DFT results

At the HSE06 on r2SCAN geometries level, the recoil ejection of SiH3 from the surface of silicon (110) terminated by hydrogen on each top silicon atom, then given 6.4 more hydrogen atoms per nm² (SiH3 with 1 Si-Si bond to the surface given a translational kick straight out along the normal, its Si starting 1.36 Å under the highest atom, in a 1.25 nm² cell at 0 K) (remark: the same calculation in r2SCAN missed its lab check on differences between elements' cohesive energies) shows a rigid separation energy of neutral SiH3 from the surface (no atoms relaxed) of 3.15 eV.
At the HSE06 on r2SCAN geometries level, the recoil ejection of MgF from the surface of MgO(100), initially bare, with O swapped for 2 F at 8.5 nm⁻² (kick along the outward normal to the group MgF as a whole with ligands that it shared with its neighbours, which has 3 Mg-F, 1 Mg-O and 1 F-Mg bonds to the surface and whose Mg is outermost, 1.41 nm² cell at 0 K) (remark: not checked against measurements) shows a rigid separation energy of neutral MgF from the surface (no atoms relaxed) of 10.08 eV.
At the r2SCAN+rVV10 on r2SCAN geometries level, the recoil ejection of ZnCl from the surface of initially bare amorphous InGaZnO4, then with 6.0 HCl per nm² added (collective outward-normal kick to ZnCl, 1 Zn-O and 2 Zn-Cl surface bonds, Zn 1.76 Å below the highest atom, 1.16 nm² cell, 0 K) (remark: not checked against measurements; a learned potential made the glass) shows a rigid separation energy of neutral ZnCl from the surface (no atoms relaxed) of 6.54 eV.
At the RPBE on r2SCAN geometries level, the recoil ejection of Si(OH)2 from the surface of amorphous SiO2 with 2.1 OSiMe3 and 2.1 OH per nm² (kick along the outward normal to the group Si(OH)2 as a whole, which has 2 Si-O bonds to the surface and whose Si lies 4.83 Å below the highest atom, 1.45 nm² cell at 0 K) (remark: not checked against measurements; a learned potential made the glass) shows a rigid separation energy of neutral Si(OH)2 from the surface (no atoms relaxed) of 9.26 eV.
According to r2SCAN+rVV10 on r2SCAN geometries, the recoil ejection of Cl from the surface of hydroxylated monoclinic HfO2(001), with 7.6 bridging OH per nm², then modified (added HCl: 0.9 per nm²) (PKA: outermost Cl with 1 Cl–Hf bond to the surface, direction: outward normal, cell: 1.06 nm², temperature: 0 K) (remark: not checked against measurements) has an E_removal (neutral Cl to infinite separation, unrelaxed) of 5.78 eV.
At the PBEsol on r2SCAN geometries level, the recoil ejection of Ti(OH) from the surface of hydroxylated anatase TiO2(001), with 4.7 terminal OH per nm² (COM kick to Ti(OH) along the outward normal, 4 Ti-O bonds to slab, group's Ti at depth 2.25 Å from topmost atom, A_cell = 1.28 nm², T = 0 K) (remark: not checked against measurements) shows a rigid separation energy of neutral Ti(OH) from the surface (no atoms relaxed) of 17.45 eV.
At the PBEsol on r2SCAN geometries level, the recoil ejection of AlCl from the surface of initially adsorbate-free Al(100) slab with Cl added at an areal density of 6.3 nm⁻² (kick along the outward normal to the group fragment of 1 Al and 1 Cl as a whole with ligands that it shared with its neighbours, which has 7 Al-Al and 1 Cl-Al bonds to the surface and whose Al lies 5.03 Å below the highest atom, 1.27 nm² cell at 0 K) (remark: the same calculation in r2SCAN missed its lab check on differences between elements' cohesive energies) shows a frozen-atom removal energy (to take neutral fragment of 1 Al and 1 Cl far away with every atom frozen) of 4.08 eV.
At the RPBE on r2SCAN geometries level, the recoil ejection of Zr from the surface of fluorinated monoclinic-ZrO2(001) slab with 7.5 bridging F atoms/nm² (kick along the outward normal to Zr, 4 Zr-O and 2 Zr-F bonds to the surface, 1.14 Å below the highest atom, 1.07 nm² cell at 0 K) (remark: not checked against measurements; the free atom's calculated spin isn't the real one's) shows an E_removal (neutral Zr to infinite separation, unrelaxed) of 22.45 eV.